DFT results

[r2SCAN+rVV10] rhombohedral CaYbAsBr (R3m): Bader partial charge averaged over Ca sites = 1.44 e, Bader partial charge averaged over Yb sites = 1.44 e, Bader partial charge averaged over As sites = -1.97 e, Bader partial charge averaged over Br sites = -0.90 e
[DFT (r2SCAN)] trigonal SrAl2C2 (P-3m1): E(VB) − E(VB−1) = 0.00 eV
[r2SCAN+rVV10] orthorhombic RbAgMgS2 (Cmme): calculated band gap Eg = 2.63 eV
[DFT (r2SCAN)] monoclinic Mn2AuN (P2_1/m): elastic shear modulus = 47.7 GPa, elastic modulus (E) = 127 GPa, Poisson coefficient = 0.33, density = 10.2 g/cm³, incompressibility K = 128 GPa, universal anisotropy index A^U = 1.3
[DFT (r2SCAN)] rhombohedral Sc2SbS (R-3m): formation energy from the elements = -1.56 eV atom⁻¹
[DFT (r2SCAN)] monoclinic Mn2Pd8Bi (C2/m): largest local spin moment inside an integration sphere = 4.15 μB
[r2SCAN+rVV10] orthorhombic Rb2EuI4 (Pbam): E above hull = 7 meV/atom, atomisation energy per atom = 3.19 eV atom⁻¹, density = 4.24 g/cm³, ΔHf (incl. SOC) = -1.764 eV atom⁻¹
[DFT (r2SCAN)] ZrTi3Co2 (Cmcm): partial DOS of Zr 4d states at EF per eV and Zr atom = 0.75, partial DOS of Ti 3d states at EF per eV and Ti atom = 0.92, partial DOS of Co 3d states at EF per eV and Co atom = 0.47
[DFT (r2SCAN)] orthorhombic CaLaPd2Ge4 (Amm2): dNN(Pd–Ge) = 2.46 Å, dNN(Ca–Ge) = 3.27 Å, dNN(La–Pd) = 3.27 Å
[DFT (r2SCAN)] Rb2TcCl2F4 (C2/m): fluorine 2p occupation number per atom = 5.6, centroid of the occupied F 2p PDOS (E_VBM = 0) = -3.89 eV
[DFT (r2SCAN)] NbPt12In3 (P4/mmm): niobium 4d occupation number per atom = 4.0, DOS-weighted average of E − EF over occupied Nb 4d states = -3.95 eV, platinum 5d occupation number per atom = 9.0, DOS-weighted average of E − EF over occupied Pt 5d states = -3.35 eV, indium 5s occupation number per atom = 1.2, DOS-weighted average of E − EF over occupied In 5s states = -6.38 eV
[r2SCAN + SOC] tetragonal CrRu5Al4 (P4/mmm): MCA constant = 0.83 MJ/m³, anisotropy energy E_ani = 0.68 meV per magnetic atom
[hybrid DFT (HSE06)] hexagonal WMo3Te6Se2 (P-6m2): calculated minimum direct band gap = 0.77 eV, calculated band gap with SOC = 0.62 eV, calculated spin-orbit-corrected direct band-gap energy = 0.62 eV
[DFT (r2SCAN)] monoclinic Rh8Pt3 (C2/m): imaginary dielectric function ε2 (interband only) at 0.5 eV = 115, imaginary dielectric function ε2 (interband only) at 0.75 eV = 71, imaginary dielectric function ε2 (interband only) at 1 eV = 58, imaginary dielectric function ε2 (interband only) at 1.25 eV = 49, imaginary dielectric function ε2 (interband only) at 1.5 eV = 42, imaginary dielectric function ε2 (interband only) at 2 eV = 28
[DFT (r2SCAN)] orthorhombic U2Co3Si5 (Ibam): silicon 3p occupation number per atom = 2.7, DOS-weighted average of E − EF over occupied Si 3p states = -3.93 eV
[DFT (r2SCAN)] Co3GaN (Pm-3m): dNN(Co–N) = 1.86 Å, dNN(Co–Ga) = 2.63 Å